Calculated properties

When the (S_{Si}–Va_{Si}) defect complex in silicon (charge +1, spin 1/2, about Cs symmetry, nucleus: Si with 4 Si at 2.35 to 2.36 Å, 3.81 Å from the atom with the most spin) is calculated with DD-PBE0 on HSE06 geometries, the N↑ − N↓ in the atom's Voronoi cell is 0.037 electrons.
We ran r2SCAN on B3 (zinc blende) Al0.67Sc0.33N containing 12.5 at.% substitutional Be (cation-site basis) and 4.17% compensating V_N (N-site basis) (relaxed lattice parameters and positions (zero stress), one Al26Sc16Be6N46 SQS, no configurational averaging) (remark: not checked against measurements) and found that its unit-cell dimension a is 4.513 Å.
We ran r2SCAN + T-matrix and Boltzmann transport on the In_{Ge} defect in zinc-blende Ge0.5Si0.5 (F-43m) (ordered host, 1×10²⁰ defects per cm³ in charge state -1, at 300 K, within the RTA, excluding free-carrier scattering) (remark: this method missed its lab check on dopants that give free carriers; the real, disordered material conducts heat much less well) and found that its phonon frequency at 50% thermal conductivity accumulation is 1.6 THz and its cutoff phonon mean free path for 50% accumulation of κ_lat is 840 nm.
When an O atom (bonded to 2 In and 1 Ga; 2.53 Å from the defect) at interstitial H (charge +1; as a hydroxyl; nearest metals Ga at 2.4 Å, In at 2.5 Å, Ga at 2.5 Å, Zn at 2.6 Å and Ga at 2.9 Å) in amorphous In-Ga-Zn oxide (In:Ga:Zn = 2:2:1) is calculated with LAK on r2SCAN geometries (remark: such values missed their lab check; a learned potential made the glass), the ¹⁷O NMR quadrupolar coupling parameter C_Q is 5.37 MHz.
When the reaction O-H* + Hf(NEtMe)4 → O-Hf(NEtMe)3* + HNEtMe (Hf(NEtMe)4 = tetrakis(ethylmethylamido)hafnium) on methylated amorphous SiO2 (a model of SiOCH), with 2.8 Si-CH3 and 1.4 OH per nm² (1.45 nm² cell, gas at 10 Pa) is calculated with transition-state theory on ωB97M-V//r2SCAN+rVV10 (remark: r2SCAN+rVV10 missed its lab check on sticking probabilities; an upper limit; no saddle was found; one patch of a glass that a learned potential made; the slab may have a lower form), the log10 of the site-normalized net reaction rate in s⁻¹ at 150 °C, with competing channels neglected is 4.1, the log10 of the site-normalized net reaction rate in s⁻¹ at 250 °C, with competing channels neglected is 4.1, the log10 of the site-normalized net reaction rate in s⁻¹ at 350 °C, with competing channels neglected is 4.0 and the log10 of the site-normalized net reaction rate in s⁻¹ at 450 °C, with competing channels neglected is 4.0.
We ran LAK on r2SCAN geometries on an O atom (bonded to 2 Ga and 1 Zn; 3.68 Å from the defect) at an O vacancy holding two H (charge +2; as one H on metal and a hydroxyl; the missing O was bonded to 2 In and 1 Zn; nearest metals In at 2.1 Å, In at 2.1 Å, Zn at 2.6 Å, Zn at 3.6 Å and Zn at 3.6 Å) in InGaZnO4 in a low-density amorphous state at 5.53 g/cm³ (remark: such values missed their lab check; a learned potential made the glass) and found that its ¹⁷O NMR quadrupolar coupling parameter C_Q is 4.64 MHz.
We ran HSE06 on the Ca_{In} defect in bixbyite indium(III) oxide (Ia-3) (charge 0, spin 1/2, on the In site with 6 O at a mean 2.18 Å, about C1 symmetry, nucleus: Ca with 6 O at 2.27 to 2.42 Å, part of the defect, 2.42 Å from the atom with the most spin) (remark: a lower, rearranged state exists) and found that its eQV_zz/h for ⁴³Ca is -4.22 MHz, its η_EFG is 0.32, its N↑ − N↓ in the atom's Voronoi cell is -0.002 electrons, its s-orbital spin population in the atom's PAW sphere is -0.001 electrons and its d contribution to the site's PAW-sphere spin magnetisation is -0.002 electrons.
When the F_{O} defect in zircon-type hafnium orthosilicate (charge 0, spin 1/2, about Cs symmetry, nucleus: O with 1 Si at 1.61 Å and 2 Hf at 2.17 Å, 1.61 Å from the atom with the most spin) is calculated with DD-PBE0 on HSE06 geometries (remark: this charge is never the stable one), the isotropic ¹⁷O HFCC is -66.6 MHz, the b(¹⁷O) in A∥ = a + 2b is -9.34 MHz and the N↑ − N↓ in the atom's Voronoi cell is 0.059 electrons.
We ran ωB97M-V//r2SCAN+rVV10 on the reaction O-H* + TaCl5 → O-TaCl4* + HCl (first ligand exchange) on amorphous Ta2O5 with 4.7 OH per nm² (1.27 nm² cell) (remark: not checked against measurements; one patch of a glass that a learned potential made; other bonds change too) and found that its binding energy before reaction (negative if bound) is -2.61 eV, its energy of reaction between isolated reactants and isolated products is -1.61 eV, its ΔE_rxn from the separated reactants to the adsorbed products, prior to desorption is -2.04 eV and its desorption energy of the gaseous product is 0.43 eV.
We ran r2SCAN+rVV10 on the reaction PH3(g) + CH3* → PH2* + CH4(g) (exchange with a surface group; the molecule's H atom bonds to the surface group's C atom, and the rest of the molecule stays on the surface) at a surface Ga atom on otherwise clean GaP(001)-2×4 with mixed dimers (a neighbouring P bears H, 2.36 nm² cell) and found that its zero-point energy correction to the activation energy from the adsorbed state is -0.10 eV, its ΔZPE of the transition state relative to the separated reactants is -0.04 eV, its ZPE contribution to the adsorption energy of the precursor state before reaction is 0.06 eV and its ZPE contribution to the overall reaction energy, with reactants and products both at infinite separation is 0.06 eV.
When a free-standing Hf0.5Zr0.5O2 slab (parent phase: monoclinic P21/c, orientation: (100), cation layers: 6) (Hf planes alternating with Zr planes, each surface with 1 excess O bound as peroxo species per 27 Å² cell) is calculated with r2SCAN+rVV10 (remark: not checked against measurements), the surface stress f along the 5.21 Å cell axis (f > 0 for tension) is 0.51 N/m, the surface stress σ_s perpendicular to the 5.21 Å cell vector (negative if compressive) is -1.31 N/m and the magnitude of the surface shear stress along the 5.21 Å cell edge is 0.08 N/m.
When SiH3SiH2 adsorbed on the (110) facet of Mo3Si with Si as the terminating layer is calculated with rev-vdW-DF2 (remark: this method missed its lab check; an adsorbate has partly split), the formation energy referenced to gas-phase SiH4 and H2 is -1.93 eV.
We ran HSE06 on r2SCAN geometries on a Zn atom (bonded to 4 O; 3.11 Å from the defect) at interstitial H (charge -1; as a hydroxyl; nearest metals Zn at 2.0 Å, Zn at 2.2 Å, Zn at 2.6 Å, In at 2.6 Å and Zn at 2.7 Å) in amorphous ternary oxide containing indium and zinc in a mole ratio of 1 to 3 (remark: such values missed their lab check; a learned potential made the glass; it may ionize in a larger cell; metals trap two of the electrons, and in HSE06 such forms are almost never as stable as charge +1) and found that its C_Q(⁶⁷Zn) is -12.1 MHz.
When Ir(CH2CHCH)(CO)3 adsorbed on the Al/Ir termination of IrAl(110) is calculated with optB88-vdW//rev-vdW-DF2 (remark: the same calculation in rev-vdW-DF2 missed its lab check), the ΔE_f [Ir(s), CH4(g), H2O(g), H2(g) reference] is 6.64 eV.
When an In atom (bonded to 5 O; to 6 O without the defect; 2.04 Å from the defect) at an O vacancy (charge 0; the missing O was bonded to 1 In and 2 Ga; nearest metals Ga at 1.6 Å, Ga at 1.9 Å, In at 2.0 Å, Ga at 3.2 Å and In at 3.2 Å) in amorphous ternary oxide containing indium and gallium in a mole ratio of 3 to 1 is calculated with LAK on r2SCAN geometries (remark: such values missed their lab check, which had only other elements; a learned potential made the glass; the sign means little, as η is near 1), the ¹¹⁵In quadrupolar coupling constant C_Q is 59 MHz.
When the reaction HCHO* → HCO* + H* on Ni/Si-terminated NiSi(010) (axes b < a < c) is calculated with optB88-vdW//rev-vdW-DF2 (remark: not checked against measurements), the ΔE of reaction with adsorbates at infinite separation is 0.33 eV.
When the dissociation of adsorbed Al(C2H5)Cl2 into adsorbed AlCl2 and C2H5 on the Al-terminated RuAl(100) surface is calculated with rev-vdW-DF2, the r(Al···C) of the scissile bond in the transition structure is 3.50 Å, the magnitude of the TS imaginary frequency with the slab atoms held fixed is 28 1/cm, the net Bader charge on the adsorbate in the activated complex is -1.86 e and the zero-point energy correction to the forward activation energy is -0.03 eV.
When the Zr_{i} defect in m-zirconium dioxide (charge-state-specific ground-state geometry) is calculated with DD-r2SCAN (remark: not checked against measurements), the minimum eigenvalue of the elastic dipole tensor P(q = +2), electron chemical potential at the VBM (positive for a defect that expands the host) is 8.6 eV, the middle eigenvalue of the elastic dipole tensor, charge state +2, E_F at the valence band maximum (positive for lattice expansion) is 22.8 eV and the largest elastic dipole eigenvalue at charge +2, Fermi energy at the valence-band maximum (positive if the lattice expands) is 25.6 eV.
We ran ωB97X-D3(BJ) on the homogeneous gas reaction in which RhCl(PF3)2 and AlI3 swap ligands to yield RhI(PF3)2 and AlClI2 and found that its interatomic distance R(Rh-I) of the newly created bond in the first product is 2.54 Å, its BO_Mayer(Rh–I) of the new bond in product 1 is 0.95 and its q_Hirshfeld(Rh) in product 1 is 0.08 e.
We ran a mean-field microkinetic model on RPBE//rev-vdW-DF2 (worse than guessing on published processes) on thermal ALD of RuSi on Ru/Si-terminated CsCl-type RuSi(110) from RuCl4, then SiH3Cl (doses: 10 Pa for 2 s then 100 Pa for 10 s, with 5 s purges) (remark: this model missed its lab check; growth from the precursor alone may be false; some by-products' volatility is assumed; self-limited growth, off the film's composition; the amount may depend on the film's assumed reach) and found that its net growth per cycle of ruthenium at a deposition temperature of 200 °C is 3.7 atoms/nm², its net growth per cycle of silicon at a deposition temperature of 200 °C is 5.6 atoms/nm², its net growth per cycle of ruthenium at a deposition temperature of 300 °C is 5.4 atoms/nm², its net growth per cycle of silicon at a deposition temperature of 300 °C is 8.1 atoms/nm², its net growth per cycle of ruthenium at a deposition temperature of 400 °C is 7.8 atoms/nm² and its net growth per cycle of silicon at a deposition temperature of 400 °C is 12 atoms/nm².
When aqueous [B(H3SiO4)(OH)2] (trigonal planar, singlet, ligand bound by 1 O, protonated at O ×3; ligand, in any protonation state: silicate) is calculated with B3LYP-D4/C-PCM with no outer waters, the highest normal-mode frequency (harmonic) is 3814 1/cm.
We ran G0W0 from r2SCAN + r2SCAN relaxation energies on the Pt_{Si} defect in alpha-silicon nitride (substitutional on Wyckoff letter c (multiplicity 6), nitrogen coordination number 4, mean neighbour distance 1.74 Å) (remark: spin-orbit coupling matters here, and is left out; less sure for a partly filled d or f shell; the host's gap may be too narrow; not converged with the cell's size; not checked against measurements) and found that its (2+/+) level relative to the valence band maximum is 0.60 eV, its (+/0) level relative to the valence band maximum is 1.69 eV, its (0/-) level relative to the valence band maximum is 2.79 eV and its (-/2-) level relative to the valence band maximum is 3.97 eV.
When the aqueous process that converts NH3 + In(OH)2(OIn(OH)2(H2O))(H2O) to In(OH)2(NH2)(H2O) + In(OH)3(H2O) (undissociated species, c = 1 mol/L, pure H2O as implicit solvent only) is calculated with DLPNO-CCSD(T)/CBS//B3LYP-D4 plus ωB97M-V/SMD solvation (remark: checked against only a few measurements), the ΔG of reaction (25 °C) is -5.3 kJ/mol.
We ran PBEsol on Zr at the coincidence interface of Cu(111) with O-terminated α-quartz SiO2(0001) (one solute atom per 0.66 nm², matched at 4:1 surface cells, rotated by 0°, SiO2 strained by 2.8% and 2.8%) (remark: not checked against measurements; an idealized interface, with no sites tried inside the SiO2) and found that its segregation energy at the preferred site with respect to the substitutional position in bulk Cu (negative = exothermic) is -4.17 eV.
When HCHO on Ru(10-11) is calculated with RPBE//rev-vdW-DF2 (remark: the same calculation in rev-vdW-DF2 missed its lab check), the energy of adsorption (negative = exothermic) is -1.05 eV and the formation energy referenced to gas-phase CH4, H2O and H2 is 1.32 eV.
When the 3C polytype of SiC (F-43m) with arsenic substituting for 3.12% of the carbon at a dopant density of 1.5×10²¹ cm⁻³ (periodic dopants in the neutral charge state, lattice vectors of the r2SCAN-relaxed undoped host, spin-orbit effects omitted) is calculated with LAK on r2SCAN geometries (remark: not checked against measurements), the doping-induced shift of the lowest level of the split conduction band edge is -0.491 eV, the spectral weight (split conduction band edge, lowest level) is 32 %, the doping-induced shift of the second-lowest level of the split conduction band edge is 0.009 eV and the unfolded spectral weight of the second-lowest component of the split conduction band minimum is 66 %.
We ran r2SCAN-D4/SMD//B3LYP-D4 on Si-N bond breaking in silicon nitride (modeled by the cluster Si(NH2)2F-NHSiH3) by an aqueous etchant of HF plus HCl (3 additional explicit water molecules, 1 M preassociated etchant, associative pathway) (remark: this method missed its lab check) and found that its relative Gibbs energy of the pre-reactive complex (25 °C, separated reactants as zero) is -13.9 kJ/mol, its G(TS1) − G(separated reactants) for Si–F bond formation with H transfer at 25 °C is -12.3 kJ/mol, its free energy of intermediate 1 (adduct) at 25 °C with respect to the separated reactants is -67.9 kJ/mol, its G(TS2) − G(separated reactants) for H transfer at 25 °C is -52.7 kJ/mol, its G_rel of intermediate 2 (adduct, 25 °C, reference: reactants at infinite separation) is -66.3 kJ/mol and its ΔG(TS3, Si–O formation) vs. separated reactants at 25 °C is -50.3 kJ/mol.
When a double Sc-for-Ga substitution, as a pair, at the (21-30)-plane 180° domain wall in wurtzite GaN (IDB*, kink density 1 per 2.5 cells, wall displacement via kink migration, defect charge state q = 0, located at (0.333, 0.667, 0) and (-0.333, 0.333, -0.5) in the non-polar reference (parent) cell, wall coverage one per 87 Å²) is calculated with PBEsol on r2SCAN+rVV10 geometries (remark: not checked against measurements), the highest overall energy barrier for domain-wall motion past the defect in the easier direction is 1.351 eV, the maximum cumulative energy rise as the domain wall passes the defect, harder direction is 1.353 eV and the activation energy for motion of an equal area of pristine domain wall is 1.095 eV.
We ran r2SCAN+rVV10//rev-vdW-DF2 on the reaction SiOCH(CH2N(CH3)2)(CH3)* → dmap* + Si* on Cu(111) (dmap: 1-dimethylamino-2-propoxide) (remark: the same calculation in rev-vdW-DF2 missed its lab check) and found that its activation energy (E_a) relative to the adsorbed reactant state is 1.16 eV.
When the gas-phase dissociation Hacnac → CH3NHC(CH2)CHC(O)CH3 + H (parent molecule: 4-methylamino-3-penten-2-one) is calculated with ωB97M-V//ωB97X-D3(BJ) (remark: not checked against measurements), the 0 K bond dissociation energy is 3.87 eV.
When H3PO4-mediated Si–N bond cleavage in the Si(NH2)F2-NH2 cluster model of SiN_x in water (extra explicit waters: 3, etchant: 1 M, mechanism: associative) is calculated with ωB97M-V/SMD//B3LYP-D4 (remark: this method missed its lab check), the relative Gibbs energy of intermediate 4 (adduct, 25 °C, separated reactants taken as zero) is -53.5 kJ/mol, the ΔG(TS4) vs. separated reactants (Si-O formation, 25 °C) is -35.9 kJ/mol, the ΔG for forming the fifth intermediate, an adduct, from the separate reactants at 25 °C is -76.9 kJ/mol, the free energy of the sixth intermediate, an adduct, with respect to the isolated reactants at 25 °C is -93.2 kJ/mol, the relative free energy of TS6 (Si-N scission, 25 °C, isolated reactants = 0) is -38.6 kJ/mol and the relative free energy of the product complex (PC) at 25 °C, with the sum of the isolated reactants set to zero is -101.3 kJ/mol.
We ran r2SCAN on ZnO (hexagonal, P63mc) with 6.25% Mo occupancy on the Zn site (2.6×10²¹ cm⁻³) (periodic neutral impurities, r2SCAN lattice of the undoped host) (remark: the same calculation in HSE06 missed its lab check) and found that its change in the electron optical mass on including SOC (rigid bands of the undoped host filled with as many electrons) is 0.0 %.